r2SCAN gives Zr₂PtGa [P2₁/m] a L* of 76, a CIELAB a* of 0.00, a b* coordinate in CIELAB colour space of 8 and a CIE 1976 a,b chroma of 8.
r2SCAN gives Y₂RuIr [P4/mmm] a L* of 72, a CIELAB a* of 1, a b* coordinate in CIELAB colour space of 8 and a CIE 1976 a,b chroma of 8.
r2SCAN gives CaTa₄Se₈ [R3̄m] a L* of 62, a CIELAB a* of 17, a b* coordinate in CIELAB colour space of 21 and a CIE 1976 a,b chroma of 27.
r2SCAN gives Ca₅Pt₂Ga [I4/mcm] a L* of 80, a CIELAB a* of 1, a b* coordinate in CIELAB colour space of 2 and a CIE 1976 a,b chroma of 3.
r2SCAN gives Pd8Au2Al [C2/m] a L* of 83, a CIELAB a* of 1, a b* coordinate in CIELAB colour space of 4 and a CIE 1976 a,b chroma of 4.
r2SCAN gives CsCl-type LiPd [Pm-3m] a L* of 80, a CIELAB a* of -1, a b* coordinate in CIELAB colour space of 2 and a CIE 1976 a,b chroma of 3.
r2SCAN+rVV10 predicts that Ba₇Bi₃O₂ [I4/mmm] has a L* of 64, a CIELAB a* of -5, a b* coordinate in CIELAB colour space of 0.00 and a CIE 1976 a,b chroma of 5.
r2SCAN predicts that BaScPd [P4/nmm] has a L* of 79, a CIELAB a* of 1, a b* coordinate in CIELAB colour space of 24 and a CIE 1976 a,b chroma of 24.
r2SCAN predicts that Sc₂HfRh₃Si₃ [Amm2] has a L* of 74, a CIELAB a* of 2, a b* coordinate in CIELAB colour space of -1 and a CIE 1976 a,b chroma of 2.
r2SCAN predicts that Nb₆NiRu [Pm3̄] has a L* of 85, a CIELAB a* of 0.00, a b* coordinate in CIELAB colour space of 1 and a CIE 1976 a,b chroma of 1.
r2SCAN predicts that Pt₆In₂B [Fm3̄m] has a L* of 83, a CIELAB a* of 1, a b* coordinate in CIELAB colour space of 5 and a CIE 1976 a,b chroma of 5.
r2SCAN predicts that CuAuGa [Ama2] has a L* of 83, a CIELAB a* of 3, a b* coordinate in CIELAB colour space of 2 and a CIE 1976 a,b chroma of 4.
r2SCAN+rVV10 predicts that Pd3TiSe4 [P-43m] has a L* of 55, a CIELAB a* of 36, a b* coordinate in CIELAB colour space of -4 and a CIE 1976 a,b chroma of 36.
r2SCAN gives Ca2PdPt3As4 [P-4m2] a L* of 75, a CIELAB a* of 7, a b* coordinate in CIELAB colour space of 16 and a CIE 1976 a,b chroma of 18.
r2SCAN gives Y₃CoAl₃Si₂ [P6̄2m] a L* of 76, a CIELAB a* of 1, a b* coordinate in CIELAB colour space of 0.00 and a CIE 1976 a,b chroma of 1.
r2SCAN gives ThCr2Si2-type KNi2Se2 [I4/mmm] a L* of 64, a CIELAB a* of -13, a b* coordinate in CIELAB colour space of -4 and a CIE 1976 a,b chroma of 14.